Task: estimate the PBEsol result for LiLuTe2 (P-3m1).
Answer: formation energy -1.25 eV per atom

Measurements on TiS2 (hexagonal, P-3m1) find a formation enthalpy of -407.1 kJ/mol, or -1.406 eV/atom (298 K).
Q: What does WC give for cubic titanium disulphide (remark: doubtful: it includes the strain energy of another functional's geometry)?
A: The formation energy is -1.34 eV per atom.

Q: What does MACE-MPA-0 (machine-learned potential) give for LaNi2SbC (Cmcm)?
A: The formation energy is -0.34 eV per atom.

Q: What does rev-vdW-DF2 give for IrZn2Ge (No. 194) (remark: doubtful: it includes the strain energy of another functional's geometry)?
A: The formation energy is -0.16 eV per atom.

Q: What does MACE-MPA-0 (machine-learned potential) give for Hf2VSe6 (No. 148) (remark: doubtful: it includes the strain energy of another functional's geometry)?
A: The formation energy is -1.09 eV per atom.

Task: estimate the r2SCAN+D3(BJ) result for InGa2Te3 (C2/m).
Answer: formation energy -0.41 eV per atom

Q: What does SevenNet-0 (machine-learned potential) give for hafnium monosulfide (HfS) (No. 109)?
A: The formation energy is -1.36 eV per atom.

Q: What does RPA@r2SCAN give for PtRh3Al4 (No. 229)?
A: The formation energy is -1.04 eV per atom.

Task: estimate the HSE06 result for Ag2HPO4 (P3112) (remark: doubtful: it includes the strain energy of another functional's geometry).
Answer: formation energy -1.31 eV per atom

Task: estimate the AM05 result for magnesium heptaboride (MgB7) (No. 74) (remark: doubtful: it includes the strain energy of another functional's geometry).
Answer: formation energy -0.13 eV per atom

Q: What does PET-MAD-S 1.6 (machine-learned potential) give for W3P2N (No. 155)?
A: The formation energy is -0.11 eV per atom.

Task: estimate the MACE-MPA-0 (machine-learned potential) result for RhCu2In (I-4m2).
Answer: formation energy -0.12 eV per atom

Task: estimate the PBEsol result for Sr2CaP2O8 (No. 166).
Answer: formation energy -3.00 eV per atom

Q: What does MACE-MPA-0 (machine-learned potential) give for CSiGe2 (No. 31) (remark: doubtful: it relaxed to a cell whose proportions differ from the given one's by over 8%)?
A: The formation energy is 0.32 eV per atom.

Q: What does r2SCAN give for Ag2In2TeS3 (No. 5)?
A: The formation energy is -0.51 eV per atom.

Task: estimate the PBEsol result for Cd2Zn3HgS3Se3 (Cm).
Answer: formation energy -0.58 eV per atom